DFT results

When dilute-limit Bi incorporation in Fe1 Ni8 (I4/mmm, No. 139) is calculated with DFT-r2SCAN (remark: it replaces Fe), the enthalpy of solution at saturation is 1.91 eV and the volume change of the host lattice is 11.8 Å³ per solute atom.
When a dilute Ga solute in Y3Cu4Ge4 (Immm) is calculated with DFT-r2SCAN (remark: it replaces Ge), the enthalpy of solution at saturation is 0.10 eV and the volume change of the host lattice is 0.7 Å³ per solute atom.
We ran DFT-r2SCAN on dilute-limit Mn incorporation in As7 Re3 (Im-3m, No. 229) (remark: it replaces As) and found that its enthalpy of solution at saturation is -0.67 eV, its volume change of the host lattice is -3.9 Å³ per solute atom and its impurity moment μ_imp is 3.9 Bohr magnetons.
We ran DFT-r2SCAN on a dilute Mn solute in ZrBe2 (P6/mmm) (remark: it replaces Be; Another defect let the crystal relax to a form that is 5 meV per atom lower, so the crystal may be unstable, though in a metal so small a gain may come from the sampling of k-points) and found that its enthalpy of solution at saturation is 0.78 eV, its volume change of the host lattice is 5.5 Å³ per solute atom and its impurity moment μ_imp is 2.9 Bohr magnetons.
When a dilute F(C) center in rock salt TaC is calculated with DFT-r2SCAN, the enthalpy of solution at saturation is 2.01 eV and the volume change of the host lattice is 4.8 Å³ per solute atom.
When dilute-limit Ga incorporation in Pt1 Sc3 Si3 (Pnma, No. 62) is calculated with DFT-r2SCAN (remark: it replaces Si), the enthalpy of solution at saturation is -0.02 eV and the volume change of the host lattice is 3.1 Å³ per solute atom.
We ran DFT-r2SCAN on dilute-limit Zr incorporation in Ni1 Sb1 Zn1 (F-43m, No. 216) (remark: it replaces Zn) and found that its enthalpy of solution at saturation is 0.41 eV and its volume change of the host lattice is 9.5 Å³ per solute atom.
When dilute-limit Ca incorporation in Al1 N2 Ti1 (P4/mmm, No. 123) is calculated with DFT-r2SCAN (remark: it replaces Al), the enthalpy of solution at saturation is -1.28 eV and the volume change of the host lattice is 8.4 Å³ per solute atom.